Computed values

Lu3ScPb2Te2 (P3m1, No. 156) by linear response in PBEsol -> electron-phonon coupling λ 0.17
SrPt3Ga2 (P6/mmm) by linear response in PBEsol -> electron-phonon coupling λ 0.28
Rh3H8 (Pm-3m) by linear response in PBEsol -> electron-phonon coupling λ 0.72
RaAu2 (I41/amd) by linear response in PBEsol -> electron-phonon coupling λ 0.31
MoAlB MAB phase by linear response in r2SCAN -> electron-phonon coupling λ 0.22
Ta2ReB2 (P4/mbm, No. 127) by linear response in PBEsol -> electron-phonon coupling λ 0.43
A15 trimolybdenum silicide by linear response in PBEsol -> electron-phonon coupling λ 0.41
Ac2Cu (P-3m1, No. 164) by linear response in PBEsol -> electron-phonon coupling λ 0.92